{"formula": "amorphous Si75P25 oxide", "xc": "r²SCAN", "remark": "a learned potential made the glass", "DC dielectric constant": 3.99}
{"formula": "amorphous As29Ge11Se35Te25", "xc": "r²SCAN with HSE06's shift", "remark": "a learned potential made the glass; this method failed a lab check: Tauc gap, between like materials", "computed optical band gap Eg from the Tauc plot [eV]": 1.13}
{"formula": "Si-Al-Zr-O-N glass (cation ratio Si:Al:Zr = 48:36:16, N/(N+O) = 0.5)", "xc": "r²SCAN", "remark": "a learned potential made the glass", "DC dielectric constant": 10.9}
{"formula": "amorphous 34.3SiO2-14.3Ga2O3-28.6ZnO-22.9WO3 (mol%)", "xc": "r²SCAN", "remark": "a learned potential made the glass", "DC dielectric constant": 8.53}
{"formula": "amorphous Ge13P10S40Te37", "xc": "r²SCAN with HSE06's shift", "remark": "a learned potential made the glass", "n (λ = 1550 nm)": 3.023}
{"formula": "amorphous Hf oxynitride with 5% N", "xc": "r²SCAN+rVV10", "remark": "a learned potential made the glass", "density (d) [g/cm3]": 9.719, "E-modulus [GPa]": 156, "cation coordination number (mean)": 6.50, "mean bond distance [angstrom]": 2.114, "formation energy [eV atom⁻¹]": -3.62}
{"formula": "amorphous In58Ga42 oxide", "xc": "r²SCAN", "remark": "a learned potential made the glass", "DC dielectric constant": 14.2}
{"formula": "amorphous La0.95Hf0.05O1.206N0.213", "xc": "r²SCAN+rVV10", "remark": "a learned potential made the glass", "density (d) [g/cm3]": 6.214, "E-modulus [GPa]": 68.6, "cation coordination number (mean)": 5.83, "mean bond distance [angstrom]": 2.433, "formation energy [eV atom⁻¹]": -3.26}
{"formula": "amorphous 91TiO2-9TeO2 (mol%)", "xc": "r²SCAN", "remark": "a learned potential made the glass", "DC dielectric constant": 30.0}
{"formula": "amorphous Hf38Lu38Ta24 oxide", "xc": "r²SCAN with HSE06's shift", "remark": "a learned potential made the glass", "computed optical band gap Eg from the Tauc plot [eV]": 4.98, "n (λ = 633 nm)": 2.059}
{"formula": "amorphous Ti73Bi27 oxide", "xc": "r²SCAN with HSE06's shift", "remark": "a learned potential made the glass", "computed optical band gap Eg from the Tauc plot [eV]": 3.71, "n (λ = 633 nm)": 2.436}
{"formula": "amorphous 72.9TiO2-17.6La2O3-9.4GeO2 (mol%)", "xc": "r²SCAN with HSE06's shift", "remark": "a learned potential made the glass", "computed optical band gap Eg from the Tauc plot [eV]": 4.30, "n (λ = 633 nm)": 2.189}
{"formula": "amorphous Sb24Ge20S56", "xc": "r²SCAN+D3", "remark": "a learned potential made the glass", "formation energy [eV atom⁻¹]": -0.199}
{"formula": "amorphous Si63Al37 oxynitride with 61% N", "xc": "r²SCAN+rVV10", "remark": "a learned potential made the glass", "density (d) [g/cm3]": 2.958, "E-modulus [GPa]": 192, "cation coordination number (mean)": 4.06, "mean bond distance [angstrom]": 1.761, "formation energy [eV atom⁻¹]": -1.84}
{"formula": "amorphous 69.3SiO2-13.1Al2O3-13.1P2O5-4.6B2O3 (mol%)", "xc": "r²SCAN+rVV10", "remark": "a learned potential made the glass", "density (d) [g/cm3]": 2.300, "E-modulus [GPa]": 61.4, "cation coordination number (mean)": 3.96, "mean bond distance [angstrom]": 1.618, "formation energy [eV atom⁻¹]": -2.83}
{"formula": "amorphous Ge50Si11Sn9S30", "xc": "r²SCAN with HSE06's shift", "remark": "a learned potential made the glass; this method failed a lab check: Tauc gap, between like materials", "computed optical band gap Eg from the Tauc plot [eV]": 0.646}